Relaxed structures from a DFT study of these cases, among others:
- the reaction 1/2 F2(g) → F(surface) on Si(111), with one F on each top Si atom, after adsorbing 1.7 F per nm²
- the reaction F(g) → F(surface) on Si(111), with one F on each top Si atom, after adsorbing 1.7 F per nm²
- the reaction HF(g) → F(surface) + 1/2 H2(g) on Si(111), with one F on each top Si atom, after adsorbing 1.7 F per nm²
- the removal of one surface atom as SiF2(g) on Si(111), with one F on each top Si atom, after adsorbing 1.7 F per nm²
- the removal of one surface atom as SiF4(g) on Si(111), with one F on each top Si atom, after adsorbing 1.7 F per nm²
- the removal of one surface atom as SiF(g) on Si(111), with one F on each top Si atom
- the reaction 1/2 F2(g) → F(surface) on Si(111), with one F on each top Si atom, after adsorbing 3.5 F per nm²
- the reaction F(g) → F(surface) on Si(111), with one F on each top Si atom, after adsorbing 3.5 F per nm²

They can include metastable forms and reference structures, such as a clean host or a free molecule. Learned potentials proposed many of the starting structures, and made any amorphous part.

The starting surface (F9H9Si54), relaxed in r2SCAN+rVV10 with the first 27 atoms held:
72
Lattice="11.531 0 0 -5.7655 9.9861 0 0 0 30" pbc="T T F"
H 1.922 1.11 2
H 5.765 1.11 2
H 9.609 1.11 2
H 0 4.438 2
H 3.844 4.438 2
H 7.687 4.438 2
H -1.922 7.767 2
H 1.922 7.767 2
H 5.766 7.767 2
Si 1.922 1.11 3.495
Si 5.765 1.11 3.495
Si 9.609 1.11 3.495
Si 0 4.438 3.495
Si 3.844 4.438 3.495
Si 7.687 4.438 3.495
Si -1.922 7.767 3.495
Si 1.922 7.767 3.495
Si 5.766 7.767 3.495
Si 0 0 4.28
Si 3.844 0 4.28
Si 7.687 0 4.28
Si -1.922 3.329 4.28
Si 1.922 3.329 4.28
Si 5.766 3.329 4.28
Si -3.844 6.657 4.28
Si 0 6.657 4.28
Si 3.844 6.657 4.28
Si -0.001 0 6.628
Si 3.843 0 6.628
Si 7.687 0 6.628
Si -1.922 3.329 6.628
Si 1.922 3.329 6.628
Si 5.766 3.329 6.628
Si -3.843 6.657 6.628
Si 0 6.657 6.628
Si 3.843 6.657 6.628
Si 0 2.219 7.412
Si 3.843 2.219 7.413
Si 7.687 2.219 7.413
Si -1.922 5.548 7.414
Si 1.922 5.548 7.414
Si 5.765 5.548 7.412
Si -3.844 8.876 7.412
Si 0 8.877 7.412
Si 3.843 8.877 7.414
Si 0 2.219 9.766
Si 3.843 2.219 9.769
Si 7.687 2.219 9.769
Si -1.922 5.548 9.769
Si 1.921 5.548 9.769
Si 5.765 5.548 9.766
Si -3.844 8.877 9.768
Si 0 8.876 9.767
Si 3.844 8.877 9.769
Si 1.92 1.11 10.524
Si 5.765 1.108 10.524
Si 9.61 1.11 10.525
Si 0 4.437 10.525
Si 3.844 4.439 10.525
Si 7.686 4.439 10.524
Si -1.922 7.767 10.525
Si 1.921 7.767 10.525
Si 5.766 7.766 10.524
F 1.918 1.11 12.127
F 5.765 1.107 12.127
F 9.612 1.111 12.127
F 0 4.433 12.128
F 3.846 4.44 12.128
F 7.684 4.44 12.127
F -1.922 7.769 12.127
F 1.92 7.769 12.128
F 5.768 7.764 12.127

The surface at one coverage (F11H9Si54), relaxed in r2SCAN+rVV10 with the first 27 atoms held:
74
Lattice="11.531 0 0 -5.7655 9.9861 0 0 0 30" pbc="T T F"
H 1.922 1.11 2
H 5.765 1.11 2
H 9.609 1.11 2
H 0 4.438 2
H 3.844 4.438 2
H 7.687 4.438 2
H -1.922 7.767 2
H 1.922 7.767 2
H 5.766 7.767 2
Si 1.922 1.11 3.495
Si 5.765 1.11 3.495
Si 9.609 1.11 3.495
Si 0 4.438 3.495
Si 3.844 4.438 3.495
Si 7.687 4.438 3.495
Si -1.922 7.767 3.495
Si 1.922 7.767 3.495
Si 5.766 7.767 3.495
Si 0 0 4.28
Si 3.844 0 4.28
Si 7.687 0 4.28
Si -1.922 3.329 4.28
Si 1.922 3.329 4.28
Si 5.766 3.329 4.28
Si -3.844 6.657 4.28
Si 0 6.657 4.28
Si 3.844 6.657 4.28
Si 3.849 0.018 6.627
Si 7.708 0.018 6.631
Si 5.756 3.311 6.644
Si 9.584 3.332 6.643
Si -3.816 6.647 6.629
Si 3.843 6.625 6.595
Si 0.006 6.689 6.633
Si -5.746 9.97 6.575
Si 1.856 3.32 6.685
Si 3.878 8.847 7.303
Si 3.802 2.235 7.428
Si -1.885 5.549 7.449
Si 5.774 5.545 7.37
Si 1.915 5.577 7.423
Si -3.825 8.87 7.391
Si 0.015 8.915 7.422
Si -0.095 2.153 7.469
Si 7.683 2.226 7.49
Si 4.19 9.18 9.574
Si -0.403 1.346 9.699
Si 5.733 5.603 9.7
Si 2.073 5.938 9.743
Si -3.7 8.808 9.734
Si 3.636 2.303 9.777
Si -1.851 5.527 9.815
Si 0.085 9.018 9.779
Si 7.548 2.345 9.872
Si 5.848 7.793 10.447
Si 1.789 0.997 10.515
Si 3.798 4.546 10.508
Si 7.631 4.587 10.536
Si -1.771 7.774 10.522
Si 2.201 8.214 10.457
Si 5.587 1.236 10.56
Si 0.206 5.086 10.872
Si 9.451 1.905 11.176
F 0.648 3.587 11.23
F 5.752 7.818 12.046
F 1.793 1.023 12.115
F 9.688 3.149 12.144
F 3.82 4.536 12.109
F 7.487 4.688 12.128
F -1.878 7.844 12.118
F 2.234 8.13 12.052
F 9.293 0.686 12.189
F 5.578 1.188 12.161
F 0.076 5.807 12.279

The surface at one coverage (F13H9Si54), relaxed in r2SCAN+rVV10 with the first 27 atoms held:
76
Lattice="11.531 0 0 -5.7655 9.9861 0 0 0 30" pbc="T T F"
H 1.922 1.11 2
H 5.765 1.11 2
H 9.609 1.11 2
H 0 4.438 2
H 3.844 4.438 2
H 7.687 4.438 2
H -1.922 7.767 2
H 1.922 7.767 2
H 5.766 7.767 2
Si 1.922 1.11 3.495
Si 5.765 1.11 3.495
Si 9.609 1.11 3.495
Si 0 4.438 3.495
Si 3.844 4.438 3.495
Si 7.687 4.438 3.495
Si -1.922 7.767 3.495
Si 1.922 7.767 3.495
Si 5.766 7.767 3.495
Si 0 0 4.28
Si 3.844 0 4.28
Si 7.687 0 4.28
Si -1.922 3.329 4.28
Si 1.922 3.329 4.28
Si 5.766 3.329 4.28
Si -3.844 6.657 4.28
Si 0 6.657 4.28
Si 3.844 6.657 4.28
Si 7.631 0.015 6.607
Si 5.773 3.268 6.598
Si -1.892 3.352 6.636
Si 1.949 3.353 6.628
Si 7.679 6.627 6.611
Si 0.016 6.672 6.639
Si 3.86 6.662 6.612
Si 5.75 9.981 6.606
Si -2.042 9.922 6.75
Si 5.773 5.479 7.329
Si 3.799 8.911 7.312
Si 0.039 2.221 7.384
Si 3.851 2.208 7.417
Si 7.722 2.223 7.396
Si -1.903 5.58 7.449
Si 1.948 5.574 7.429
Si -0.035 8.887 7.444
Si -4.039 8.745 7.61
Si 5.979 5.726 9.631
Si 4.121 8.941 9.604
Si 0.134 2.299 9.723
Si 7.843 2.268 9.741
Si 4.103 2.507 9.732
Si 6.323 8.054 9.749
Si -1.817 5.628 9.823
Si 2.036 5.662 9.791
Si 0.225 8.989 9.782
F 2.406 0.071 10.377
Si 9.782 1.137 10.472
Si 5.907 1.227 10.535
Si 0.122 4.49 10.518
Si 7.792 4.487 10.506
Si 4.064 4.721 10.495
Si 2.211 7.904 10.485
Si 2.173 1.635 10.644
Si -1.195 7.574 10.997
F -2.325 8.354 11.792
F 9.751 1.045 12.07
F 5.857 1.214 12.134
F 0.097 4.306 12.108
F 7.678 4.347 12.095
F 4.092 4.675 12.095
F 2.234 8.002 12.078
Si 6.457 8.119 12.082
F 2.127 1.906 12.201
F -0.299 6.977 12.173
F 4.947 7.823 12.463
F 7.268 6.934 12.727
F -4.699 9.475 12.778

The surface at one coverage (F13H9Si54), relaxed in r2SCAN+rVV10 with the first 27 atoms held:
76
Lattice="11.531 0 0 -5.7655 9.9861 0 0 0 30" pbc="T T F"
H 1.922 1.11 2
H 5.765 1.11 2
H 9.609 1.11 2
H 0 4.438 2
H 3.844 4.438 2
H 7.687 4.438 2
H -1.922 7.767 2
H 1.922 7.767 2
H 5.766 7.767 2
Si 1.922 1.11 3.495
Si 5.765 1.11 3.495
Si 9.609 1.11 3.495
Si 0 4.438 3.495
Si 3.844 4.438 3.495
Si 7.687 4.438 3.495
Si -1.922 7.767 3.495
Si 1.922 7.767 3.495
Si 5.766 7.767 3.495
Si 0 0 4.28
Si 3.844 0 4.28
Si 7.687 0 4.28
Si -1.922 3.329 4.28
Si 1.922 3.329 4.28
Si 5.766 3.329 4.28
Si -3.844 6.657 4.28
Si 0 6.657 4.28
Si 3.844 6.657 4.28
Si 3.852 0.03 6.622
Si 7.657 0.063 6.62
Si -1.88 3.307 6.638
Si 1.916 3.315 6.627
Si -3.826 6.628 6.616
Si 0.005 6.694 6.581
Si 3.804 6.655 6.611
Si 5.768 9.938 6.621
Si 5.757 3.413 6.765
Si 3.784 8.875 7.325
Si 0.037 2.158 7.43
Si -1.858 5.532 7.383
Si 1.868 5.538 7.403
Si -3.804 8.834 7.357
Si -0.004 8.91 7.406
Si 3.821 2.227 7.48
Si 7.713 2.264 7.485
Si 5.739 5.72 7.566
Si -1.137 5.487 9.63
Si -3.863 8.28 9.64
Si 3.9 8.566 9.623
Si 1.262 5.556 9.694
Si 5.695 6.96 9.722
Si 0.193 1.907 9.773
Si 3.608 2.017 9.839
Si -0.014 9.014 9.761
Si 7.879 2.132 9.857
Si 1.903 0.453 10.423
Si -1.778 7.588 10.443
Si 9.759 0.794 10.523
Si 1.841 7.735 10.47
Si 5.755 1.27 10.604
Si 1.819 3.478 10.642
Si 8.91 4.07 10.81
F 7.817 5.179 11.22
F 5.444 4.167 11.514
Si 5.258 5.737 11.668
F 1.837 0.495 12.034
F 3.703 5.875 11.955
F -1.857 7.574 12.046
F 1.866 7.867 12.068
F 5.758 1.191 12.199
F 1.823 3.548 12.233
F -2.015 3.575 12.199
Si 9.907 0.495 12.836
F 6.009 6.223 12.953
F 4.639 8.995 13.056
F 8.513 0.659 13.545
F -0.593 1.447 13.538

The surface at one coverage (F15H9Si54), relaxed in r2SCAN+rVV10 with the first 27 atoms held:
78
Lattice="11.531 0 0 -5.7655 9.9861 0 0 0 30" pbc="T T F"
H 1.922 1.11 2
H 5.765 1.11 2
H 9.609 1.11 2
H 0 4.438 2
H 3.844 4.438 2
H 7.687 4.438 2
H -1.922 7.767 2
H 1.922 7.767 2
H 5.766 7.767 2
Si 1.922 1.11 3.495
Si 5.765 1.11 3.495
Si 9.609 1.11 3.495
Si 0 4.438 3.495
Si 3.844 4.438 3.495
Si 7.687 4.438 3.495
Si -1.922 7.767 3.495
Si 1.922 7.767 3.495
Si 5.766 7.767 3.495
Si 0 0 4.28
Si 3.844 0 4.28
Si 7.687 0 4.28
Si -1.922 3.329 4.28
Si 1.922 3.329 4.28
Si 5.766 3.329 4.28
Si -3.844 6.657 4.28
Si 0 6.657 4.28
Si 3.844 6.657 4.28
Si 7.651 0.052 6.608
Si -1.877 3.317 6.639
Si 1.938 3.282 6.647
Si 3.78 6.648 6.618
Si 0.017 6.655 6.583
Si 7.675 6.65 6.611
Si -1.9 9.97 6.599
Si 5.752 9.964 6.636
Si 5.787 3.435 6.752
Si -1.894 5.558 7.349
Si -3.818 8.858 7.349
Si 3.77 8.872 7.325
Si 3.891 2.176 7.397
Si 0.007 8.873 7.396
Si 0.032 2.186 7.486
Si 7.724 2.245 7.463
Si 1.865 5.489 7.455
Si 5.718 5.751 7.579
Si -1.242 5.572 9.596
Si -3.92 8.455 9.649
Si 3.832 8.524 9.621
Si 3.832 2.025 9.737
Si 1.151 5.565 9.733
Si 5.661 7.021 9.729
Si -0.044 8.997 9.746
Si 7.949 2.039 9.818
Si 0.12 1.944 9.861
F 7.456 5.096 10.041
F 3.552 3.593 10.082
Si -1.867 7.662 10.443
Si 1.973 0.656 10.491
Si 9.758 0.707 10.529
Si 1.776 7.718 10.491
Si 5.863 1.22 10.589
Si 8.668 4.155 10.57
Si 0.844 3.783 11.201
F 5.624 4.293 11.717
Si 5.367 5.856 11.742
F -1.923 7.63 12.045
F 1.956 0.553 12.093
F 2.022 3.285 12.139
F 1.829 7.866 12.087
F 5.844 1.143 12.184
F 8.589 4.205 12.15
F -0.238 4.318 12.242
F 3.865 6.021 12.205
F 6.315 6.451 12.846
Si 9.886 0.521 12.85
F 4.763 9.101 13.174
F -0.703 1.636 13.443
F 8.496 0.613 13.572

The surface at one coverage (F17H9Si54), relaxed in r2SCAN+rVV10 with the first 27 atoms held:
80
Lattice="11.531 0 0 -5.7655 9.9861 0 0 0 30" pbc="T T F"
H 1.922 1.11 2
H 5.765 1.11 2
H 9.609 1.11 2
H 0 4.438 2
H 3.844 4.438 2
H 7.687 4.438 2
H -1.922 7.767 2
H 1.922 7.767 2
H 5.766 7.767 2
Si 1.922 1.11 3.495
Si 5.765 1.11 3.495
Si 9.609 1.11 3.495
Si 0 4.438 3.495
Si 3.844 4.438 3.495
Si 7.687 4.438 3.495
Si -1.922 7.767 3.495
Si 1.922 7.767 3.495
Si 5.766 7.767 3.495
Si 0 0 4.28
Si 3.844 0 4.28
Si 7.687 0 4.28
Si -1.922 3.329 4.28
Si 1.922 3.329 4.28
Si 5.766 3.329 4.28
Si -3.844 6.657 4.28
Si 0 6.657 4.28
Si 3.844 6.657 4.28
Si 7.715 0.024 6.57
Si 1.908 3.338 6.598
Si 5.77 3.335 6.561
Si 0.018 6.667 6.617
Si 3.873 6.667 6.57
Si -1.92 9.975 6.603
Si 9.567 3.323 6.741
Si 5.748 9.962 6.742
Si 7.672 6.639 6.761
Si 3.852 2.228 7.258
Si 1.971 5.57 7.317
Si 0.047 8.912 7.306
Si 0.012 2.233 7.442
Si 7.573 2.177 7.522
Si 5.676 5.478 7.516
Si -1.867 5.57 7.507
Si 3.754 8.823 7.511
Si -3.803 8.896 7.51
Si 4.297 2.49 9.504
Si 2.481 5.855 9.578
Si 0.567 9.213 9.559
Si 6.525 1.6 9.678
Si 0.475 2.52 9.719
Si 4.647 4.864 9.661
Si 2.729 8.226 9.662
Si -1.401 5.828 9.828
Si -3.336 9.131 9.835
Si 2.425 1.428 10.536
Si 0.611 4.75 10.523
Si -1.297 8.11 10.489
F -0.785 1.946 10.563
F -2.643 5.162 10.622
F -4.451 8.263 10.607
Si 6.97 2.649 11.744
Si 5.758 4.721 11.733
Si 3.621 8.811 11.74
F 5.037 9.488 11.721
F 8.482 2.793 12.176
F 6.596 5.975 12.209
F 2.635 9.818 12.451
F 3.726 7.508 12.622
F 6.23 1.728 12.811
Si 2.06 2.016 12.808
Si 0.877 4.112 12.792
F 4.552 4.538 12.762
Si -1.245 8.058 12.817
F 0.232 8.282 13.323
F -1.719 6.662 13.373
F -2.161 9.178 13.444
F 1.114 0.954 13.506
F -0.53 3.865 13.478
F 3.399 2.103 13.646
F 1.623 5.246 13.61

The surface at one coverage (F17H9Si54), relaxed in r2SCAN+rVV10 with the first 27 atoms held:
80
Lattice="11.531 0 0 -5.7655 9.9861 0 0 0 30" pbc="T T F"
H 1.922 1.11 2
H 5.765 1.11 2
H 9.609 1.11 2
H 0 4.438 2
H 3.844 4.438 2
H 7.687 4.438 2
H -1.922 7.767 2
H 1.922 7.767 2
H 5.766 7.767 2
Si 1.922 1.11 3.495
Si 5.765 1.11 3.495
Si 9.609 1.11 3.495
Si 0 4.438 3.495
Si 3.844 4.438 3.495
Si 7.687 4.438 3.495
Si -1.922 7.767 3.495
Si 1.922 7.767 3.495
Si 5.766 7.767 3.495
Si 0 0 4.28
Si 3.844 0 4.28
Si 7.687 0 4.28
Si -1.922 3.329 4.28
Si 1.922 3.329 4.28
Si 5.766 3.329 4.28
Si -3.844 6.657 4.28
Si 0 6.657 4.28
Si 3.844 6.657 4.28
Si 3.865 0.012 6.595
Si 7.658 0.049 6.601
Si -1.893 3.323 6.639
Si 3.79 6.632 6.628
Si 0.02 6.656 6.593
Si 7.689 6.652 6.616
Si 5.751 9.938 6.618
Si 1.924 3.283 6.653
Si 5.785 3.438 6.76
Si -3.807 8.868 7.329
Si 3.77 8.859 7.324
Si 0.007 2.157 7.442
Si 3.879 2.2 7.425
Si -1.887 5.564 7.38
Si 0.001 8.889 7.367
Si 7.718 2.237 7.461
Si 1.868 5.486 7.483
Si 5.741 5.752 7.605
Si 3.789 8.44 9.606
Si -3.938 8.541 9.626
Si -1.296 5.615 9.653
Si 1.091 5.589 9.742
Si -0.083 9.068 9.699
Si -0.003 1.747 9.773
Si 7.975 2.016 9.809
Si 3.828 2.095 9.778
Si 5.684 7.045 9.754
F 3.597 3.666 10.156
F 7.366 4.958 10.23
Si -1.89 7.742 10.438
Si 1.7 7.753 10.414
Si 9.682 0.564 10.541
Si 1.966 0.737 10.528
Si 5.865 1.264 10.587
F -0.293 3.116 10.626
Si 8.701 4.116 10.615
Si 1.607 4.652 11.815
Si 5.803 6.195 11.932
F -1.862 7.797 12.037
F 1.778 7.88 12.016
F 1.946 0.529 12.115
F 1.862 3.113 12.074
F 5.513 4.656 12.122
F 5.856 1.152 12.18
F 8.776 4.041 12.194
F 2.875 5.365 12.412
F 7.254 6.471 12.489
F 0.356 5.059 12.683
F 4.822 7.016 12.843
Si 9.899 0.783 12.869
F -0.88 2.124 13.205
F 4.992 9.599 13.467
F 8.498 0.808 13.576

The surface at one coverage (F21H9Si54), relaxed in r2SCAN+rVV10 with the first 27 atoms held:
84
Lattice="11.531 0 0 -5.7655 9.9861 0 0 0 30" pbc="T T F"
H 1.922 1.11 2
H 5.765 1.11 2
H 9.609 1.11 2
H 0 4.438 2
H 3.844 4.438 2
H 7.687 4.438 2
H -1.922 7.767 2
H 1.922 7.767 2
H 5.766 7.767 2
Si 1.922 1.11 3.495
Si 5.765 1.11 3.495
Si 9.609 1.11 3.495
Si 0 4.438 3.495
Si 3.844 4.438 3.495
Si 7.687 4.438 3.495
Si -1.922 7.767 3.495
Si 1.922 7.767 3.495
Si 5.766 7.767 3.495
Si 0 0 4.28
Si 3.844 0 4.28
Si 7.687 0 4.28
Si -1.922 3.329 4.28
Si 1.922 3.329 4.28
Si 5.766 3.329 4.28
Si -3.844 6.657 4.28
Si 0 6.657 4.28
Si 3.844 6.657 4.28
Si 7.728 0.027 6.56
Si 1.911 3.335 6.601
Si 5.754 3.33 6.581
Si 0.007 6.657 6.603
Si 3.877 6.661 6.575
Si -1.911 9.977 6.586
Si 5.748 9.979 6.744
Si 9.574 3.325 6.755
Si 7.658 6.619 6.753
Si 3.838 2.213 7.296
Si 1.96 5.574 7.298
Si 0.058 8.901 7.256
Si -3.797 8.881 7.435
Si 7.572 2.174 7.524
Si 0.026 2.252 7.486
Si -1.878 5.576 7.511
Si 3.761 8.822 7.5
Si 5.662 5.47 7.569
Si 2.462 5.899 9.545
Si 0.557 9.221 9.493
Si 6.452 1.595 9.642
Si 4.223 2.458 9.567
Si 4.57 4.817 9.717
Si 2.722 8.269 9.651
Si -3.345 9.113 9.727
Si 0.425 2.604 9.798
Si -1.418 5.891 9.827
F -4.388 8.11 10.426
F -0.952 2.213 10.538
Si 0.606 4.862 10.532
Si -1.3 8.184 10.456
Si 2.323 1.347 10.554
F -2.633 5.23 10.649
F 5.222 9.761 11.291
F 5.026 7.305 11.391
Si 4.139 8.627 11.472
F 8.701 0.855 11.742
Si 7.393 1.754 11.758
Si 5.119 4.913 11.996
F 7.85 3.143 12.319
F 5.134 3.375 12.423
F 6.464 5.516 12.524
F 0.829 7.826 12.592
Si -0.753 7.934 12.701
Si 2.137 0.795 12.837
F 6.423 1.029 12.766
Si 0.765 4.444 12.834
F 3.894 5.502 12.804
F 2.007 3.446 12.898
F 3.566 8.632 12.928
F -3.577 9.193 12.875
F -1.304 6.54 13.206
F -0.51 3.682 13.336
F 0.742 1.164 13.462
F 3.287 1.311 13.768
F -1.051 8.994 13.81
F 1.123 5.56 13.873
